DFT results

We ran r2SCAN+rVV10 on TiSi2 (111) (Fddd) on a tetragonal NaMgAs (001) substrate and found that its shortest interatomic distance across the interface is 2.58 Å and its potential step due to the interface dipole is 1.99 eV.